Simulation summary

[DFT (PBEsol)] K2BC3N3 in No. 43, (010) facet, slab thickness = 10.0 Å: surface energy per unit area = 0.2 J/m2
[vdW-DF2] MgSc2Pd4Sn in No. 166, (11-20) facet, slab thickness = 11.4 Å (remark: doubtful: it includes the strain energy of another functional's geometry): surface energy per unit area = 0.9 J/m2
[r2SCAN+SOC] CaGa4 in No. 12, (010) facet, slab thickness = 6.1 Å (remark: doubtful: it includes the strain energy of another functional's geometry): surface energy per unit area = 0.9 J/m2
[DFT-LDA] YNi4As2 in No. 136, (001) facet, slab thickness = 7.5 Å (remark: doubtful: it includes the strain energy of another functional's geometry): surface energy per unit area = 1.9 J/m2
[DFT (PBEsol)] ordered In0.5Ga1.5NSb in No. 160, (11-20) facet, slab thickness = 7.6 Å: surface energy per unit area = 0.1 J/m2
[vdW-DF-C09] ReCr2O6 in P42/mnm, (001) surface, 9.0 Å film (remark: doubtful: it includes the strain energy of another functional's geometry): surface energy per unit area = 1.9 J/m2
[mBEEF] TiNbSi in No. 189, (10-10) facet, slab thickness = 11.7 Å (remark: doubtful: it includes the strain energy of another functional's geometry): surface energy per unit area = 2.5 J/m2
[HSE06 hybrid DFT] MgAu4Zn2Al in No. 166, (10-10) facet, slab thickness = 3.9 Å (remark: doubtful: it includes the strain energy of another functional's geometry): surface energy per unit area = 1.0 J/m2
[HSE06 hybrid DFT] HfNi4P2 in No. 136, (001) facet, slab thickness = 5.3 Å (remark: doubtful: it includes the strain energy of another functional's geometry): surface energy per unit area = 2.1 J/m2
[DFT (PBEsol)] MgScZr in No. 129, (100) facet, slab thickness = 8.0 Å: surface energy per unit area = 1.4 J/m2
[rigid-ion Morse (force field)] alpha-spodumene (LiAlSi2O6), (001) facet, slab thickness = 9.8 Å: surface energy per unit area = 2.0 J/m2
[HSEsol] ordered Zr2CTe0.5Se0.5 in No. 187, (11-20) facet, slab thickness = 8.7 Å (remark: doubtful: it includes the strain energy of another functional's geometry): surface energy per unit area = 2.1 J/m2
[HSE06 hybrid DFT] TaCo6Al5 in No. 65, (010) facet, slab thickness = 12.2 Å (remark: doubtful: it includes the strain energy of another functional's geometry): surface energy per unit area = 2.0 J/m2
[DFT (PBEsol)] face-centered cubic gold, (10-10) facet, slab thickness = 11.1 Å: surface energy per unit area = 1.1 J/m2; vs lab value: Au (Fm-3m): mean surface energy 1.41 J/m² (at melting point, in vacuum, zero creep)
[r2SCAN meta-GGA] Zr6C5 in No. 12, (110) facet, slab thickness = 9.5 Å: surface energy per unit area = 2.5 J/m2
[DFT (PBEsol)] rutile germanium(IV) oxide in No. 136, (100) facet, slab thickness = 6.6 Å: surface energy per unit area = 1.0 J/m2
[DFT (PBEsol)] LaCO in No. 12, (010) facet, slab thickness = 7.9 Å: surface energy per unit area = 0.9 J/m2
[HSE06 hybrid DFT] LaAu2ZnGa in No. 119, (100) facet, slab thickness = 4.3 Å (remark: doubtful: it includes the strain energy of another functional's geometry): surface energy per unit area = 1.1 J/m2
[MACE-MPA-0+D3(BJ) (machine-learned potential)] RuAl2 in No. 139, (101) facet, slab thickness = 8.8 Å: surface energy per unit area = 2.5 J/m2
[HSE06 hybrid DFT] TaRh in No. 51, (100) facet, slab thickness = 13.6 Å (remark: doubtful: it includes the strain energy of another functional's geometry): surface energy per unit area = 2.3 J/m2
[r2SCAN+SOC] BaMgAuGa2 in No. 44, (100) facet, slab thickness = 4.5 Å: surface energy per unit area = 0.8 J/m2
[HSE06 hybrid DFT] Fe7Co2 in No. 164, (10-10) facet, slab thickness = 10.3 Å (remark: doubtful: it includes the strain energy of another functional's geometry): surface energy per unit area = 2.4 J/m2
[HSE06 hybrid DFT] Hf2TiRh3 in No. 123, (110) facet, slab thickness = 8.7 Å (remark: doubtful: it includes the strain energy of another functional's geometry): surface energy per unit area = 1.7 J/m2
[HSE06 hybrid DFT] Fe2NiGa in No. 139, (100) facet, slab thickness = 5.2 Å (remark: doubtful: it includes the strain energy of another functional's geometry): surface energy per unit area = 1.8 J/m2
[r2SCAN+SOC] Ag4CuZn5 in No. 123, (110) facet, slab thickness = 6.3 Å (remark: doubtful: it includes the strain energy of another functional's geometry): surface energy per unit area = 1.1 J/m2
[HSE06 hybrid DFT] Ru4Rh3 in No. 176, (0001) facet, slab thickness = 6.4 Å (remark: doubtful: it includes the strain energy of another functional's geometry): surface energy per unit area = 2.7 J/m2
[PET-MAD-S 1.6 (machine-learned potential)] Ba3Al4 in No. 71, (100) facet, slab thickness = 11.4 Å: surface energy per unit area = 0.7 J/m2
[HSE06 hybrid DFT] Y2PdGa2 in No. 12, (010) facet, slab thickness = 4.3 Å (remark: doubtful: it includes the strain energy of another functional's geometry): surface energy per unit area = 1.4 J/m2
[PET-MAD-S 1.6 (machine-learned potential)] Ag2Sn3Se8 in No. 12, (100) facet, slab thickness = 12.5 Å: surface energy per unit area = 0.0 J/m2
[r2SCAN+SOC] NbSn in No. 63, (001) facet, slab thickness = 11.1 Å (remark: doubtful: it includes the strain energy of another functional's geometry): surface energy per unit area = 2.0 J/m2
[r2SCAN meta-GGA] Mo2GaB in No. 194, (11-20) facet, slab thickness = 4.6 Å: surface energy per unit area = 2.8 J/m2
[SOGGA] Ta3Ni4 in No. 139, (100) facet, slab thickness = 6.3 Å (remark: doubtful: it includes the strain energy of another functional's geometry): surface energy per unit area = 3.3 J/m2